Computed values

Formula, Symmetry, System, Theory, Result
tetragonal ScNb4C4H, I4/m, -, anisotropic Eliashberg theory in PBEsol, superconducting transition temperature from anisotropic Eliashberg theory 8.3 K
triclinic Cd2Si3Se7S, P1, -, HSE06, calculated band gap Eg 2.91 eV
trigonal TmAgSe2, P-3m1, carriers: holes, "full matrix elements in PBEsol, on HSE06's bands", μp (full-matrix-element calculation) 51 cm² V⁻¹ s⁻¹
rhombohedral WMoB4, R3m, -, r2SCAN, mean atomic volume 9.1 Å³ per atom
Tl2WO4, Pnma, -, "r2SCAN, without spin-orbit coupling, over all directions", CBM effective mass 0.77 mₑ
Rh3Sn2Ge, P-62m, spin-orbit: if heavy, "the Boltzmann equation for a metal (r2SCAN, scaled by Ziman's formula, with PBEsol's spin-orbit correction)", "ρph(77 K) from Ziman's formula (r2SCAN, with any SOC correction) 1.09 μΩ-cm"
rhombohedral SrS2O6, R-3m, -, r2SCAN, formation energy -1.81 eV per atom
cubic Na3Li29Cu10Al22, I-43m, -, r2SCAN, density 2.60 g/cm^3; energy relative to competing phases 69 meV/atom; atomisation energy per atom 2.75 eV per atom; total density of states (TDOS) at EF 0.30 per eV per atom
Si2AsP, P-6m2, -, rev-vdW-DF2, formation energy -0.09 eV per atom
Mg3Zr4N7, C2/m, -, r2SCAN+rVV10, magnetic moment 0.00 μB per atom
SnC2NH8I3, Pm, -, HSE06 with spin-orbit coupling, CBM spin splitting (HSE06) 69 meV; HSE06 k-linear spin-splitting coefficient at the CBM 1.52 eV Å; relative weight of the Rashba component in the HSE06 conduction-band-edge spin texture 48 %; fraction of the CBM spin texture along a single axis (HSE06) 100 %; HSE06-calculated overall uniaxial share of spin polarisation at the conduction band edge 73 %; valley splitting energy at the top of the valence band with the HSE06 hybrid functional 0.000 meV
hexagonal KNaMo2O4, P63/mmc, -, r2SCAN+U, shear elastic modulus 59 GPa; Young's modulus E 150 GPa
Nb2BS MAX phase, -, -, r2SCAN, mean atomic volume 14.2 Å³ per atom
tetragonal Si3As4, I-42m, -, r2SCAN+rVV10, mean atomic volume 21.6 Å³ per atom
Hg3CdGa2S2Cl6, P-1, -, HSEsol, electronic contribution to the dielectric constant 4.36; lowest zone-centre optical mode frequency 26 cm-1; maximum phonon frequency ω_max at Γ (with NAC) 404 cm-1
UNi3, P63/mmc, -, r2SCAN, magnetic moment 0.48 μB per atom
hexagonal KTaSe3 (11-20) surface, P63/mmc, -, r2SCAN+rVV10, workfunction 5.14 eV
tetragonal Tl2CdSnTe4, I-42m, -, r2SCAN, shear elastic modulus 12 GPa; Young's modulus E 31 GPa
monoclinic Hg(IO3)2, P21/c, -, r2SCAN+rVV10, magnetic moment 0.00 μB per atom
tetragonal CaMnSiS4, I-4, -, r2SCAN, formation energy -1.32 eV per atom
orthorhombic BaCdSiS4, Ama2, -, r2SCAN+rVV10, formation energy -1.36 eV per atom
rhombohedral perovskite KNbO3, -, -, r2SCAN, dn_avg/dP 12.69 10⁻³ per GPa; maximum acousto-optical figure of merit n⁶p²/(ρv³) for longitudinal sound waves 39.49 10⁻¹⁵ s³/kg; maximum n⁷p²/(ρv) for Brillouin scattering 1950.4 10⁻⁹ m² s/kg
rhombohedral Sc2Mg12N3, R-3m, spin-orbit: if heavy, r2SCAN, "ρph(300 K) along the most conductive axis 7.26 μΩ-cm; resistivity anisotropy ρ_max/ρ_min 175.00; ρph(77 K) from Ziman's formula (r2SCAN, with any SOC correction) 1.27 μΩ-cm; (1/ρ)(dρ/dT) of the phonon-limited resistivity at 300 K in r2SCAN with any SOC correction 0.384 % per K; τ_Drude (300 K, r2SCAN, SOC-corrected where applicable) 21.2 fs; plasma energy ħω_p calculated with r2SCAN, including any SOC shift 4.61 eV"
monoclinic Na12Bi4O11, Cm, -, r2SCAN+rVV10, highest pure quadrupole resonance frequency of bismuth-209 218.0 MHz